Simulation summary

low-density amorphous InGaZnO<sub>4</sub> (5.24 g/cm³), Ga atom (bonded to 4 O at 1.82 to 1.87 Å), defect-free, quenched sample 1
functional: HSE06 on r2SCAN geometries
remark: such values missed their lab check; a learned potential made the glass
⁷¹Ga quadrupolar coupling constant C_Q: 13.3 MHz

reaction Ni(acac)2* → Ni(CH3C(O)CC(CH3)O)(acac)* + H* on Al/Ni-terminated NiAl(110) precovered with 12.2 Al per nm², 1.64 nm² cell, acac: acetylacetonate
functional: harmonic transition-state theory on r2SCAN+rVV10//rev-vdW-DF2
remark: the same calculation in rev-vdW-DF2 missed its lab check on clean surfaces' barriers; an adsorbed state may be short-lived; may be too fast, as any rise to the separated fragments isn't counted
log10 of the forward rate coefficient in s⁻¹ at 200 °C: -0.1
log10 of the forward rate coefficient in s⁻¹ at 300 °C: 2.2
log10 of the forward rate coefficient in s⁻¹ at 400 °C: 3.9

amorphous HfO<sub>2</sub> with 6.7×10¹⁴ OH/cm², reaction O-H* + Hf(NMe2)4 → O-Hf(NMe2)3* + HNMe2 (Hf(NMe2)4 = tetrakis(dimethylamido)hafnium) at a full inhibitor layer of butylamine (bound by BuNH2 + OH* → C4H10N* + H2O; 4.2 per nm²), less one molecule per cell,, 1.19 nm² cell
functional: HSE06-D3(BJ)//r2SCAN+rVV10
remark: not checked against measurements; from a constrained structure, not a true saddle; one patch of a glass that a learned potential made; the top may be a constrained point on the way into the layer
E<sub>TS</sub> relative to the separated reactants: -0.38 eV
change in transition-state energy due to the inhibitor (inhibited − uninhibited, most favorable site on each): 1.68 eV

F-doped amorphous Ga-Zn-O (one F_O, Ga:Zn = 1:1), charge -1, as a fluoride ion, with two electrons trapped near it, with F bonded to Ga at 2.06 Å, Ga at 2.23 Å, Ga at 2.29 Å
functional: r2SCAN
remark: a learned potential made the glass
highest defect-mode frequency in the harmonic, fixed-host approximation: 319 cm-1
AIM charge q(F) of that atom: -0.83 e

clean monoclinic ZrO<sub>2</sub>(-111) surface, N atom (in C2H6N; bonded to 2 C, and to Zr of the surface) of reacted Zr(NMe2)4 (split into C6H18N3Zr (on O and Zr) and C2H6N (on Zr)), coverage 0.75 per nm²
functional: r2SCAN+rVV10
remark: other products may be lower
length of the shortest nitrogen–carbon bond: 1.43 Å
longest N-C bond distance: 1.44 Å
N–Zr bond length to the surface: 2.11 Å
height z (z = 0 at the top heavy atom of the adsorbate-free surface): 1.0 Å

layer of adsorbed C atoms on Si-terminated ZrSi<sub>2</sub>(021) (c < a < b setting), 0.92 nm² cell
functional: RPBE//rev-vdW-DF2
remark: not checked against measurements; the surface itself rearranges; lies above a mixture of thinner and denser layers in rev-vdW-DF2
ΔE<sub>f</sub> per adsorbate at 6.6 nm^-2 vs. CH<sub>4</sub>(g) and H<sub>2</sub>(g), mean: 2.24 eV

CHC(O)CFO/Cu(111)
functional: rev-vdW-DF2
net QTAIM charge on the adsorbate: -0.85 e
Δφ on adsorption at 0.9 nm² per adsorbate: 0.89 eV
largest harmonic frequency of the adsorbed species: 2937 cm-1

beta-Si<sub>3</sub>N<sub>4</sub>, rhenium-on-silicon substitution (Re<sub>Si</sub>)
functional: HSE06
r<sub>min</sub>(Re–N), charge state q = -5: 1.88 Å
rhenium displacement from the lattice site in the -5 charge state: 0.79 Å

Al<sub>2</sub>Au (space group Fm-3m, No. 225), fluorite-type structure, in tension along [100], other stresses relaxed
functional: r2SCAN
lateral strain ε<sub>lat</sub> parallel to [010] at 15% axial extension: -5.2 %

a-InGaZnO (In:Ga:Zn = 1:1:2), O atom (bonded to 2 In and 1 Zn; 3.10 Å from the defect) at an O vacancy holding one H (charge -1; as H on metal; the missing O was bonded to 1 Ga and 2 Zn; nearest metals Zn at 1.6 Å, Zn at 1.9 Å, Ga at 2.0 Å, Zn at 2.9 Å and Ga at 3.3 Å)
functional: r2SCAN
remark: not checked against measurements; a learned potential made the glass; it may ionize in a larger cell; metals trap two of the electrons, and in HSE06 such forms are almost never as stable as charge +1; without the cell's charged background, about 0.2 eV higher per unit of positive charge; with the core hole its sign may differ
O 1s binding energy shift without final-state effects, relative to the O average in the defect-free film: -0.78 eV
initial-state chemical shift of the O 1s XPS binding energy from the same atom's defect-free value: -0.13 eV

clean Mo(110), surface Mo atom (bonded to 10 Mo, and to 2 C of the adsorbate; level with the adsorbate-free surface's top heavy atom) beside intact adsorbed Mo(CO)6, coverage 0.89 per nm²
functional: PBEsol ΔSCF on r2SCAN+rVV10 geometries
remark: its lab check passed, but had no case like this; partly dissociated, with a bond stretched by over 18%
Mo 3d5/2 binding energy (referenced to the Fermi level, calibrated to one measured line): 227.58 eV
molybdenum 3d5/2 core-electron binding energy shift (ΔCEBE) from the same level in the substrate: -0.32 eV

wurtzite ZnO (space group P63mc), Se on O's site, charge +2, atom: Se with 1 O at 1.94 Å and 4 Zn at 2.39 to 2.61 Å, part of the defect
functional: r2SCAN
ground-state partial charge on selenium from Bader analysis: -0.12 e

α-cristobalite SiO<sub>2</sub>(101) with 4.9 Q³ silanols/nm², I atom (in H2ISi; bonded to Si; accepting an H bond from O) of the adsorbed product of the step O-H* + SiH2I2 → O-SiH2I* + HI, coverage 0.61 per nm²
functional: r2SCAN ΔSCF on r2SCAN+rVV10 geometries
remark: its lab check passed, but had no case like this; the product may have lower forms
binding energy E<sub>b</sub> of the iodine 3d5/2 level with respect to the vacuum level of the surface without adsorbates (calibrated to one measured line): 626.24 eV

oxygen vacancy in amorphous In–Ga–Zn–O (In:Ga:Zn = 4:2:3), 168-atom sample no. 6
functional: DD-PBE0 + transition-state theory with r2SCAN prefactors
remark: a learned potential made the glass; not checked against measurements; corrected for the glass's own relaxation
lg(D / cm² s⁻¹) at 100 °C, Fermi level at E<sub>C</sub>, with trapping at charge 0: -21.3
lg(D / cm² s⁻¹) at 200 °C, Fermi level at E<sub>C</sub>, with trapping at charge 0: -16.8
lg(D / cm² s⁻¹) at 300 °C, Fermi level at E<sub>C</sub>, with trapping at charge 0: -13.9
lg(D / cm² s⁻¹) at 400 °C, Fermi level at E<sub>C</sub>, with trapping at charge 0: -11.9

gas-phase dissociation Al(vinyl)3⁻ → Al(vinyl)2⁻ + C2H3
functional: ωB97M-V//ωB97X-D3(BJ)
remark: not checked against measurements
ΔE<sub>diss</sub>(0 K): 2.96 eV

interstitial O at the asymmetric 77° grain boundary (9 -5 -4 -3)/(-3 8 -5 -7) in hcp Ru, site ranked 47 of 116 from the most stable by a learned potential, 1.09 solute atoms per nm²
functional: LAK + Landauer transport
remark: the same calculation in r2SCAN missed its lab check on pure metals' clean boundaries
added area-specific resistance vs. the undoped boundary: 0.087 fΩ m²
RA product: 0.800 fΩ m²
average probability that an electron coming from the (9 -5 -4 -3) grain is reflected: 54.3 %
average probability that an electron coming from the (-3 8 -5 -7) grain is reflected: 57.8 %
areal Landauer conductance: 0.7009 ×10¹⁵ S/m²

bare AlN(10-10), O atom (bonded to H and C; donating an H bond to N) of intact adsorbed HCOOH, coverage 1.08 per nm²
functional: HSE06 ΔSCF on r2SCAN+rVV10 geometries
remark: its lab check passed, but had no case like this; at best metastable, as a reacted form is lower
binding energy E<sub>b</sub> of the oxygen 1s level with respect to the vacuum level of the surface without adsorbates (calibrated to one measured line): 536.74 eV

F–Tc pair (neutral atoms, isolated), lowest electronic state found, head-on collision, by centre-of-mass energy
functional: scalar-relativistic ωB97M-V
remark: not checked against measurements
distance of closest approach at 1 eV: 1.427 Å
distance of closest approach at 3 eV: 1.377 Å
distance of closest approach at 10 eV: 1.253 Å
distance of closest approach at 30 eV: 1.072 Å
distance of closest approach at 100 eV: 0.848 Å
distance of closest approach at 300 eV: 0.657 Å

SiBrCl<sub>3</sub> on Si-terminated tetragonal WSi<sub>2</sub>(112)
functional: detailed balance with unit sticking on r2SCAN+rVV10//rev-vdW-DF2
remark: the same calculation in rev-vdW-DF2 missed its lab check on binding energies
log10(k<sub>des</sub>/s⁻¹) at 200 °C: 12.2
log10(k<sub>des</sub>/s⁻¹) at 300 °C: 12.9
log10(k<sub>des</sub>/s⁻¹) at 400 °C: 13.3

Tc–Cd pair (neutral atoms, isolated), lowest electronic state found, relative to the separate atoms
functional: scalar-relativistic Hartree-Fock
remark: not checked against measurements
pair potential V(r) at r = 1.4 Å: 47.98 eV
pair potential V(r) at r = 1.5 Å: 34.01 eV
pair potential V(r) at r = 1.6 Å: 23.94 eV
pair potential V(r) at r = 1.8 Å: 11.68 eV
pair potential V(r) at r = 2 Å: 5.835 eV
pair potential V(r) at r = 2.2 Å: 3.011 eV

the reaction IrCl2* → IrCl* + Cl* on Ir(111)
functional: rev-vdW-DF2
breaking Ir-Cl bond distance at the TS: 3.67 Å
rigid-slab imaginary frequency at the first-order saddle point, given as a positive number: 36 cm-1
net charge on the adsorbate at the saddle point (Bader partitioning): -0.45 e
ZPE correction to E<sub>a</sub>,fwd: -0.01 eV

Fe substituting for Se in free-standing monolayer 2H-MoSe<sub>2</sub>
functional: r2SCAN+rVV10
remark: a lower bound, as the guest's own compounds aren't counted; not checked against measurements
formation energy of the neutral defect, Mo-rich, relative to body-centred cubic Fe: 2.82 eV
formation energy of the neutral defect, Se-rich, relative to body-centred cubic Fe: 3.84 eV

amorphous In-Ga-Zn oxide (In:Ga:Zn = 2:1:2), In atom (bonded to 5 O; to 6 O without the defect; 2.59 Å from the defect) at an O vacancy holding one H (charge +1; as H on metal; the missing O was bonded to 2 In, 1 Ga and 1 Zn; nearest metals Zn at 1.9 Å, In at 2.2 Å, Ga at 2.4 Å, In at 2.6 Å and Zn at 3.1 Å)
functional: LAK on r2SCAN geometries
remark: such values missed their lab check, which had only other elements; a learned potential made the glass
indium-115 quadrupolar coupling C_Q: 192 MHz

fluorinated silicate glass (SiOF) containing 7 at.% F (Si<sub>36</sub>F<sub>8</sub>O<sub>68</sub> cell), reaction Si-F + HCl → Si-Cl + HF of one molecule with one Si-F bond, at one 1.58 Å bond picked as typical, with the attacked Si bonded to F at 1.58, O at 1.60, O at 1.60 and O at 1.62 Å, and the leaving F to 1 Si
functional: r2SCAN on r2SCAN+rVV10 geometries
remark: barely checked against measurements; the glass is a bond-switching model; probably about 0.2 eV too low, to judge by coupled cluster on molecules
relative TS energy ΔE<sub>TS</sub> (w.r.t. the gas-phase reactant and guest-free glass): 1.85 eV
activation energy relative to the molecule's lowest-energy state next to the bond: 2.07 eV

the gas-phase reaction Ga(NEtMe)3 → Ga(NEtMe)2 + NEtMe
functional: CCSD(T)//PBE0-D3(BJ)
remark: not checked against measurements
bond dissociation energy at 298 K (as an enthalpy): 317.5 kJ mol⁻¹

gas-phase reaction Ru(chd)(CO)2 + SiH(OSiH3)3 → RuH(Si(OSiH3)3)(chd)(CO)2, second reactant: a molecular model of a hydride; surface modeled: silica; chd: 1,3-cyclohexadiene
functional: ωB97X-D3(BJ)
remark: the bond is only partly broken in the product
ΔS<sub>rxn</sub> at 298 K and 1 bar: -199.9 J/(mol K)
reaction zero-point energy change ΔE<sub>ZPE</sub>: 3.6 kJ mol⁻¹

layered hexagonal GaN, held flat, clamped to the wurtzite phase's (0001) plane at 0% biaxial strain
functional: HSE06 on r2SCAN+rVV10 geometries
remark: this method missed its lab check
calculated band gap E<sub>g</sub>: 3.31 eV

AuAl (space group P21/m), interstitial O, cell with β = 92°
functional: PBEsol + defect scattering theory
remark: not checked against measurements; a host atom left its site as it relaxed
average residual resistivity per at.% over crystal directions, dilute limit: 17.3 μΩ cm per at.%

2×1-reconstructed Si(100) with both atoms of each dimer terminated by one H apiece, tricarbonyl(2,3-dimethylbutadiene)ruthenium adsorbed, 1.18 nm² cell, gas at 10 Pa
functional: transition-state theory on HSE06-D3(BJ)//r2SCAN+rVV10
remark: not checked against measurements
log10 of the equilibrium fractional coverage by the intact molecule at 250 °C, ignoring reactions: -8.2

AlRu (space group Pm-3m, No. 221), unsupported (111) film with a thickness of 0.78 nm, made, 9 atomic layers, both faces Al-terminated, with 6.5 O atoms/nm² adsorbed in an ordered layer on the top face
functional: RPBE on rescaled r2SCAN geometries
remark: not checked against measurements
surface binding energy per adsorbed O atom with respect to ½ O<sub>2</sub> (negative if favourable, not ZPE-corrected): -2.42 eV

CF + Cl⁺ dissociation channel of isolated CFCl⁺
functional: ωB97M-V//ωB97X-D3(BJ)
remark: not checked against measurements
ΔE<sub>diss</sub>(0 K): 6.33 eV

aqueous cleavage of the Si-O bond of Si(OH)2-O in the ring Si(OH)2O(Si(OH)2O)2 (a cluster model of strained SiO2) by OH⁻, 3 further explicit waters, etchant at 1 mol/L, an alternative to the lowest path found, associative path
functional: PBE0-D3(BJ)/SMD//B3LYP-D4
remark: this method missed its lab check
Gibbs energy of activation at 25 °C taken as the largest increase from the reactants or any preceding minimum: 62.7 kJ mol⁻¹